formula, system, method, remark, net spin on all the O atoms [electrons], net spin on all the Sn atoms [electrons], net spin on all the Zn atoms [electrons]
zinc(II) oxide, "tin substituting for zinc (SnZn), charge +1, spin 1/2, about C3v symmetry", PBEsol on HSE06 geometries, probably depends on the cell's size, 0.61, 0.10, 0.29